DFT results

transition-state theory on r2SCAN+rVV10 run on amorphous HfO2 with 6.7 OH per nm², tetrakis(ethylmethylamido)hafnium adsorbed, 1.19 nm² cell (remark: not checked against measurements; crowded by its periodic images; includes a rearrangement of the surface; one patch of a glass that a learned potential made) finished: molecular desorption activation energy from the local Arrhenius slope at 250 °C = 2.09 eV, lg(A/s⁻¹) for desorption of the undissociated molecule, T = 250 °C = 23.3, log10(k_des/s⁻¹) for molecular desorption at 150 °C = -1.6, log10(k_des/s⁻¹) for molecular desorption at 250 °C = 3.2, log10(k_des/s⁻¹) for molecular desorption at 350 °C = 6.4, log10(k_des/s⁻¹) for molecular desorption at 450 °C = 8.7
transition-state theory on optB88-vdW//r2SCAN+rVV10 run on bare (100) face of TiN, reaction AlH3(NMe3) → AlH3* + NMe3* (AlH3(NMe3) = trihydrido(trimethylamine)aluminium), 1.16 nm² cell, gas at 10 Pa (remark: r2SCAN+rVV10 missed its lab check on sticking probabilities; a lower path may exist; its electronic state is in doubt; the product can fall back, so it assumes a further step that takes 1 s; the saddle may be that of another motion) finished: base-10 logarithm of the per-site net rate in s⁻¹ at 150 °C, assuming no competing reactions = 2.9, base-10 logarithm of the per-site net rate in s⁻¹ at 250 °C, assuming no competing reactions = 2.3, base-10 logarithm of the per-site net rate in s⁻¹ at 350 °C, assuming no competing reactions = 1.8, base-10 logarithm of the per-site net rate in s⁻¹ at 450 °C, assuming no competing reactions = 0.6
transition-state theory on rev-vdW-DF2//r2SCAN+rVV10 run on clean (110) facet of W, reaction Hf(MeCp)2Me2 → Hf(MeCp)Me2* + MeCp* (Hf(MeCp)2Me2 = dimethylbis(methylcyclopentadienyl)hafnium) at a full inhibitor layer of acetylacetone (enol) (bound by Hacac → C5H7O2* + ½ H2; 2.7 per nm²), 1.48 nm² cell, gas at 10 Pa (remark: not checked against measurements; from a constrained structure, not a true saddle; the inhibitors move aside, over an unknown barrier; with estimated vibrations) finished: base-10 logarithm of the unimolecular rate constant from the adsorbed state in s⁻¹ at 250 °C = -57.3
transition-state theory on rev-vdW-DF2//r2SCAN+rVV10 run on SiO₂(101) (α-cristobalite, 4.9 single SiOH/nm²), HfCl4 adsorbed on a full inhibitor layer of (dimethylamino)trimethylsilane (bound by SiMe3(NMe2) + H* → SiC3H9* + C2H7N; 2.5 per nm²), less one molecule per cell,, 1.63 nm² cell, gas at 10 Pa (remark: not checked against measurements; with estimated vibrations) finished: base-10 logarithm of the equilibrium fractional coverage of the intact adsorbate at 250 °C, without reactions = -5.3
transition-state theory on optB88-vdW//r2SCAN+rVV10 run on clean (0001) facet of Ru, reaction Hf(NMe2)4 → C8H23HfN4* + H* (by C-H scission; Hf(NMe2)4 = tetrakis(dimethylamido)hafnium) at a full inhibitor layer of diethyl disulfide (bound by Et2S2 → 2 C2H5S*; 2.5 per nm²), less one molecule per cell,, 1.57 nm² cell, gas at 10 Pa (remark: not checked against measurements; an unconfirmed saddle; assumes that the H is carried off; no path to this product was searched; with estimated vibrations) finished: base-10 logarithm of the per-site net rate in s⁻¹ at 150 °C, assuming no competing reactions = 1.2, base-10 logarithm of the per-site net rate in s⁻¹ at 250 °C, assuming no competing reactions = -0.3, base-10 logarithm of the per-site net rate in s⁻¹ at 350 °C, assuming no competing reactions = -1.3